Simulation summary

compound & symmetry & theory & remark & energy of mixing from PdFe2CoNi and PdPt2CoNi in the P4mm structure [meV/atom] \\
\hline
Pd4Fe7PtCo4Ni4 & I4mm & r2SCAN & doubtful: it includes the strain energy of another functional's geometry & -29.10 \\